Formula, Space group, Functional, Volume per atom [Å3/atom]
InGa4As4P, I-4, GFN1-xTB (tight binding), 23.9
TlPb, #166, SevenNet-0 (machine-learned potential), 32.0
PtAu, #187, DFT (LDA), 15.8
Ge2SbGaTe4Se, #156, rVV10, 28.9
SnHfN2, Ima2, DFT (LDA), 16.2
Mn3Sn, #194, DFT-PBEsol, 13.2
CaMgO4, P21/c, DFT-PBE, 11.6
Na2Ag2TeSe, #99, DFT-PBEsol, 23.0